Calculated properties

## GaB7N8 in Imm2, at 0.5 GPa
rev-vdW-DF2 results
hole effective mass (harmonic mean over directions): 0.805 m₀

## MoW3S8 in Imm2
optB88-vdW results
hole effective mass (harmonic mean over directions): 0.648 m₀

## K4OI2 in I4/mmm
GGA-PBE results
remark: doubtful: the differences between the cells may be largely numerical noise or rounding
hole effective mass (harmonic mean over directions): 1.732 m₀

## Ca2ScTaO6 in Pmm2, on the lattice of Pb2ScTaO6
GGA-PBE results
remark: doubtful
hole effective mass (harmonic mean over directions): 1.668 m₀

## SnCO4 in R-3m
GGA-PBEsol results
remark: doubtful
hole effective mass (harmonic mean over directions): 4.316 m₀

## layered α-lithium aluminum oxide, +1.5% biaxial strain in the (0001) plane
PBE+D4 results
hole effective mass (harmonic mean over directions): 1.761 m₀
strain energy E_s: 5.410 meV per atom
mean in-plane normal stress in the tension-positive convention: 6.914 GPa

## SnSi3O8 in Immm
DFT-LDA results
hole effective mass (harmonic mean over directions): 1.370 m₀

## CaCdZn2O4 in Amm2, +1.5% biaxial strain in the (010) plane
PBEsol+SOC results
hole effective mass (harmonic mean over directions): 0.572 m₀